the aqueous cleavage of the Si-O bond of Si(OSiH3)F2-OSiH3 (a cluster model of SiO2) by H3PO4, 6 further explicit waters, etchant at 1 mol/L, associative path | LC-ωPBE-D3(BJ)/SMD//B3LYP-D4 (remark: this method missed its lab check) | free energy of the product complex with respect to the isolated reactants at 25 °C 48.6 kJ mol⁻¹
dissociative ionization of gaseous Fe(CO)4(PF3) to Fe(CO)4⁺ + PF3 + 2e⁻ by electron impact | r2SCAN-D4//ωB97X-D3(BJ) (remark: not checked against measurements; the double hybrid and the other functionals disagree; a ground state's spin is unsure) | 0 K thermochemical limit for the reaction 9.52 eV